DFT results

With r²SCAN, we obtain for monoclinic lithium actinium ruthenium oxide (LiAc2RuO6) (space group No. 12) a field gradient Vzz (Li) of 0.038 ×10²¹ V/m², a field gradient's asymmetry (Li) of 0.55, a quadrupole coupling size (Li) of 0.037 MHz, a highest NQR line (Li) of 0.020 MHz, a field gradient Vzz (Ac) of -11.7 ×10²¹ V/m² and a field gradient's asymmetry (Ac) of 0.96. With r²SCAN, we obtain for orthorhombic NaH2PO4·2H2O (space group No. 19) a field gradient Vzz (Na) of 0.52 ×10²¹ V/m², a field gradient's asymmetry (Na) of 0.34, a quadrupole coupling size (Na) of 1.31 MHz, a highest NQR line (Na) of 0.666 MHz, a field gradient Vzz (P) of -3.93 ×10²¹ V/m² and a field gradient's asymmetry (P) of 0.91. Calculations on Mg3Pd2AuGa3 (space group P-62m) with r²SCAN yield a field gradient Vzz (Mg) of -0.76 ×10²¹ V/m², a field gradient's asymmetry (Mg) of 0.08, a quadrupole coupling size (Mg) of 3.66 MHz, a highest NQR line (Mg) of 1.10 MHz, a field gradient Vzz (Pd) of 2.61 ×10²¹ V/m² and a field gradient's asymmetry (Pd) of 0.00. With r²SCAN+rVV10, we obtain for CsTlHg2Se4 (space group I222) a field gradient Vzz (Cs) of 4.58 ×10²¹ V/m², a field gradient's asymmetry (Cs) of 0.21, a quadrupole coupling size (Cs) of 0.380 MHz, a highest NQR line (Cs) of 0.081 MHz, a field gradient Vzz (Tl) of -2.75 ×10²¹ V/m² and a field gradient's asymmetry (Tl) of 0.90. With r²SCAN+rVV10, we obtain for triclinic In2Ba2Sb2P (space group No. 2) a field gradient Vzz (Ba) of -3.66 ×10²¹ V/m², a field gradient's asymmetry (Ba) of 0.96, a quadrupole coupling size (Ba) of 20.9 MHz, a highest NQR line (Ba) of 11.9 MHz, a field gradient Vzz (In) of 5.81 ×10²¹ V/m² and a field gradient's asymmetry (In) of 0.18. With r²SCAN, we obtain for rhombohedral sodium copper fluoride (NaCuF2) (space group No. 166) a field gradient Vzz (Na) of -0.039 ×10²¹ V/m², a field gradient's asymmetry (Na) of 0.00, a quadrupole coupling size (Na) of 0.098 MHz, a highest NQR line (Na) of 0.049 MHz, a field gradient Vzz (Cu) of -5.28 ×10²¹ V/m² and a field gradient's asymmetry (Cu) of 0.00. Calculations on trigonal cesium silver lead bromide (Cs3AgPb2Br9) (space group No. 164) with r²SCAN+rVV10 yield a field gradient Vzz (Ag) of 0.41 ×10²¹ V/m², a field gradient's asymmetry (Ag) of 0.00, a field gradient Vzz (Pb) of 0.69 ×10²¹ V/m² and a field gradient's asymmetry (Pb) of 0.00. Calculations on triclinic intermetallic Ag3Zn3Ga (space group No. 2) with r²SCAN yield a field gradient Vzz (Ga) of -4.75 ×10²¹ V/m², a field gradient's asymmetry (Ga) of 0.97, a quadrupole coupling size (Ga) of 19.6 MHz and a highest NQR line (Ga) of 11.2 MHz. Calculations on rhombohedral barium yttrium tungsten oxide (Ba6Y2W3O18) (space group No. 166) with r²SCAN yield a field gradient Vzz (Y) of 0.98 ×10²¹ V/m² and a field gradient's asymmetry (Y) of 0.00. Calculations on monoclinic cesium sodium zinc hydride (CsNaZnH4) (space group No. 11) with r²SCAN yield a field gradient Vzz (Cs) of 5.60 ×10²¹ V/m², a field gradient's asymmetry (Cs) of 0.73, a quadrupole coupling size (Cs) of 0.464 MHz, a highest NQR line (Cs) of 0.094 MHz, a field gradient Vzz (Na) of -0.43 ×10²¹ V/m² and a field gradient's asymmetry (Na) of 0.72. Calculations on CaRh2IrGa4 (space group R-3m) with r²SCAN yield a field gradient Vzz (Ca) of 0.01 ×10²¹ V/m², a field gradient Vzz (Rh) of -1.14 ×10²¹ V/m² and a field gradient's asymmetry (Rh) of 0.00. Calculations on orthorhombic intermetallic Sc2GaBi (space group No. 63) with r²SCAN yield a field gradient Vzz (Ga) of -3.92 ×10²¹ V/m², a field gradient's asymmetry (Ga) of 0.91, a quadrupole coupling size (Ga) of 16.2 MHz, a highest NQR line (Ga) of 9.16 MHz, a field gradient Vzz (Bi) of 2.21 ×10²¹ V/m² and a field gradient's asymmetry (Bi) of 0.16.